DFT results

| Compound | Case | Method | Remark | Infrared intensity I⊥ (per cell, field perpendicular to the surface plane) [km/mol] |
|---|---|---|---|---|
| α-cristobalite SiO2(101) surface with 4.9 single silanol groups per nm² | band of the O-H stretch of hydrogen-bonded OH bonded to Si (the higher in wavenumber of 2 such; one mode per cell) at the reacting site after the step Ge-O-H* + HfCl4 → Ge-O-HfCl3* + HCl (earlier: GeCl4 binds at O-H and loses Cl as HCl, then H2O replaces the grafted group's Cl with OH, releasing HCl (three times)), in-plane cell area of 1.6 nm² | rev-vdW-DF2 | not checked against measurements; the product may have lower forms | 380 |